DFT results

* thermal ALD process for NbSi2 with NbF5 as the first precursor and SiH3N(CH3)2 as the second reactant on Si-terminated NbSi2(10-12), doses: 10 Pa for 2 s then 100 Pa for 10 s, with 5 s purges: a mean-field microkinetic model on rev-vdW-DF2 (worse than guessing on published processes) (remark: this model missed its lab check; some by-products' volatility is assumed; saturation is unsure, as dense layers rebuild the surface; no growth of NbSi2, with solid NbC favoured; that may be false, as this functional puts deposition too far uphill; not yet steady) net Nb growth per cycle (100 °C) 0.00 atoms/nm², net Si growth per cycle (100 °C) 0.023 atoms/nm²